{"formula": "La2Au3Zn6", "sg": "P31m", "case": "neutral Au-on-La antisite, 33-atom cell", "xc": "r²SCAN", "DOS within ~0.4 eV of EF [states/eV per atom]": 0.487}
{"formula": "Heusler Co2FeGe", "case": "substitutional Ag on the Co site, 1-in-16 replacement", "xc": "MS-B86bl", "DOS within ~0.4 eV of EF [states/eV per atom]": 0.531, "spin polarisation in the vicinity of the Fermi level [%]": -39.35, "cell spin magnetic moment [μB]": 45.94, "highest spin moment of any atom [μB]": 3.050}
{"formula": "HfSSe", "sg": "P1, #1", "case": "substitutional P on the Se site (site 1 of 5), 1-in-10 replacement", "xc": "HSE06+D3(BJ)", "remark": "doubtful: it includes the strain energy of another functional's geometry", "substitutional energy [eV]": 2.57}
{"formula": "Zn5Ni2La", "sg": "Immm, #71", "xc": "PET-OMat-S (machine-learned potential)", "G_VRH [GPa]": 25.53, "Young's modulus (Voigt–Reuss–Hill average) [GPa]": 69.20, "Hill-averaged Poisson ratio": 0.355, "polycrystalline longitudinal sound velocity [km/s]": 3.969, "isotropic aggregate VS [km/s]": 1.881, "Debye temperature ΘD from the average sound velocity [K]": 246.1}
{"formula": "HfTaSi", "sg": "P4/nmm", "xc": "r²SCAN", "E_f [eV atom⁻¹]": -0.70}
{"formula": "LaEuI4", "sg": "C2/c, #15", "xc": "GGA-PBEsol", "spin polarisation in the vicinity of the Fermi level [%]": 15.63, "highest spin moment of any atom [μB]": 6.954}
{"formula": "TiCoNiZn", "sg": "F-43m", "xc": "HSE", "DOS within ~0.2 eV of EF [states/eV per atom]": 0.644, "Fermi-surface average of vF [10⁵ m/s]": 3.791}
{"formula": "Zn2CaRb2S4", "sg": "C2/m, #12", "xc": "DD-RSH-CAM", "computed largest gap near EF [eV]": 4.473, "computed ε(lowest unoccupied) − ε(highest occupied) [eV]": 4.473}
{"formula": "IrSc2", "sg": "Fd-3m, #227", "case": "substitutional Hf on the Sc site (6-fold site), 1-in-16 replacement", "xc": "r²SCAN", "substitutional energy [eV]": -0.19}
{"formula": "In4ScY3", "case": "slab cut parallel to the (110) plane, about 10 Å thick, with aluminum in place of the outermost indium", "xc": "r²SCAN", "computed band-gap energy [eV]": 0.00}
{"formula": "RuPbTeO6", "sg": "P312, #149", "case": "neutral native Pb interstitial, 27 atoms/cell", "xc": "GGA-PBEsol", "remark": "doubtful: the result may have an error that comes from the set-up or the analysis", "maximum displacement of a host atom from its unrelaxed position [Å]": 2.911}
{"formula": "Pd2PtLa2", "sg": "Immm, #71", "case": "(001) surface plane, 4.0 Å thick layer", "xc": "rev-vdW-DF2", "work function φ [eV]": 2.72}
{"formula": "Si2Sb2Te3S3", "sg": "P1", "xc": "r2SCAN+D3(BJ)", "E_f [eV atom⁻¹]": -0.30}
{"formula": "Sc3O", "sg": "P63/mcm, #193", "case": "neutral interstitial C, 24 atoms/cell", "xc": "DFT-LDA", "DOS within ~0.4 eV of EF [states/eV per atom]": 1.068}
{"formula": "ZnTi3N2", "sg": "P63/mmc, #194", "xc": "r²SCAN", "DOS within ~0.4 eV of EF [states/eV per atom]": 0.482}
{"formula": "Cu4Nb4TaSi4", "sg": "I4/m, #87", "case": "neutral Nb vacancy, 26 atoms/cell", "xc": "r²SCAN", "average outward displacement of the defect's nearest neighbors [Å]": -0.028, "maximum displacement of a host atom from its unrelaxed position [Å]": 0.143}
{"formula": "BiKSSe", "sg": "R3m, #160", "case": "(11-20) surface plane, 10.4 Å thick layer", "xc": "rMS-RPBEl", "computed band-gap energy [eV]": 1.59}
{"formula": "Cu3Zr", "sg": "P63/mmc, #194", "case": "(0001) surface plane, 4.2 Å thick layer", "xc": "HISS", "work function φ [eV]": 3.95}
{"formula": "AlRhRuSi", "sg": "F-43m, #216", "case": "(110) surface plane, 6.2 Å thick layer", "xc": "r²SCAN", "γ_surf [J m-2]": 1.80}
{"formula": "Rb2PoCl6", "sg": "I4/m, #87", "xc": "HSE", "a [Å]": 7.429, "c [Å]": 10.81, "D_calc [g cm⁻³]": 3.300, "mean nearest-neighbor separation [Å]": 2.791, "separation of the closest pair of atoms [Å]": 2.595}
{"formula": "AlCo4Sc", "sg": "F-43m, #216", "case": "substitutional Ni on the Co site, 1-in-16 replacement", "xc": "r²SCAN", "DOS within ~0.4 eV of EF [states/eV per atom]": 0.865, "spin polarisation in the vicinity of the Fermi level [%]": -43.78, "cell spin magnetic moment [μB]": 22.15, "highest spin moment of any atom [μB]": 1.722}
{"formula": "La2ScPt4Al3", "sg": "P-4m2", "case": "neutral Pt vacancy (site 3 of 3), 30-atom cell", "xc": "r²SCAN", "DOS within ~0.4 eV of EF [states/eV per atom]": 0.707}
{"formula": "IrCoLaGe2", "sg": "I-4m2, #119", "xc": "HSE", "computed band-gap energy [eV]": 0.00}
{"formula": "Al5NiPt3", "sg": "P3m1, #156", "case": "neutral native Ni interstitial, 36 atoms/cell", "xc": "HSE", "DOS within ~0.4 eV of EF [states/eV per atom]": 0.394}